DFT results

Formula; Symmetry; Case; Functional; Remark; Result
LaSb5O12; R-3m; Pb substituting for Sb (6-fold site), 1 in 10; PET-OMat-S+D3(BJ) (machine-learned potential); -; substitution energy E_sub 3.46 eV
LiSr2RuO6; I4/m; -; HSE06; doubtful: it includes the strain energy of another functional's geometry; formation energy -1.77 eV atom⁻¹
NbMnFeAl; No. 216; vanadium replacing niobium, on 1 of 8 sublattice sites; r2SCAN+rVV10; doubtful; "electronic density of states near the Fermi level (within about 0.4 eV) 0.570 states/eV per atom; spin polarization near the Fermi level -18.17 %; M_tot per cell 39.37 Bohr magnetons; max. atomic spin moment m_s 3.486 Bohr magnetons"
Ag3AuIn8; P422; -; HSE06; -; "highest Γ-point phonon frequency of the simulation cell 156.6 cm⁻¹; formation energy referenced to the I4/mcm phases of AgIn2 and AuIn2 -3.941 meV/atom"
RuPtNi2Al4; No. 123; gold replacing nickel (site 1 of 2), on 1 of 8 sublattice sites; r²SCAN; -; substitution energy E_sub 1.21 eV
Ta3Ge2; No. 127; (100)-oriented surface, 10.2 Å thick film; optPBE-vdW; -; electronic density of states near the Fermi level (within about 0.2 eV) 0.537 states/eV per atom
Mg2Ti3AlS8; No. 166; neutral titanium vacancy defect, 28-atom supercell, elemental reference states; TM; doubtful: it includes the strain energy of another functional's geometry; formation energy E_f 3.77 eV
Ca3Cu2O4Br2; I4/mmm; sheet, 2 layers; PBEsol+DMFT; -; calculated band-gap energy 0.00 eV